At the GGA-PBE level, monoclinic ordered Sc0.6In0.4N (C2/m) shows a lowest Γ-point phonon frequency excluding acoustic modes (imaginary reported as negative) of 109.2 cm⁻¹.
According to GGA-PBEsol, tetragonal NiPdPtCo (P4mm) has a lowest Γ-point phonon frequency excluding acoustic modes (imaginary reported as negative) of 102.0 cm⁻¹.
At the PET-OMat-S (machine-learned potential) level, monoclinic Ni3Pd2 (C2/m) shows a lowest Γ-point phonon frequency excluding acoustic modes (imaginary reported as negative) of 104.4 cm⁻¹.
At the GGA-PBEsol level, orthorhombic ZnHg3MgTe5 (Imm2) shows a lowest Γ-point phonon frequency excluding acoustic modes (imaginary reported as negative) of 19.09 cm⁻¹.
At the rigid-ion Morse (force field) level, SrCa3O4 (C2/m) shows a lowest Γ-point phonon frequency excluding acoustic modes (imaginary reported as negative) of 134.9 cm⁻¹.
According to MACE-MPA-0 (machine-learned potential), Ti2NBr (P-6m2) has a lowest Γ-point phonon frequency excluding acoustic modes (imaginary reported as negative) of 22.51 cm⁻¹.
At the SevenNet-l3i5 (machine-learned potential) level, monoclinic Al4GeO8 (C2/m) shows a lowest Γ-point phonon frequency excluding acoustic modes (imaginary reported as negative) of 161.2 cm⁻¹.
At the MACE-MPA-0 (machine-learned potential) level, hexagonal EuCa (P-6m2) shows a lowest Γ-point phonon frequency excluding acoustic modes (imaginary reported as negative) of 59.25 cm⁻¹.
According to GGA-PBEsol, trigonal MgGeN2 (P3m1) has a lowest Γ-point phonon frequency excluding acoustic modes (imaginary reported as negative) of 153.0 cm⁻¹.
According to PET-OMAD-S (machine-learned potential), NaScZn4N4 (P2/m) has a lowest Γ-point phonon frequency excluding acoustic modes (imaginary reported as negative) of -57.56 cm⁻¹.
At the GGA-PBE level, IrPdGe (P4/nmm) shows a lowest Γ-point phonon frequency excluding acoustic modes (imaginary reported as negative) of 38.18 cm⁻¹.
According to MACE-MPA-0+D3(BJ) (machine-learned potential), W2MoS4Se2 (Cm) has a lowest Γ-point phonon frequency excluding acoustic modes (imaginary reported as negative) of 88.65 cm⁻¹.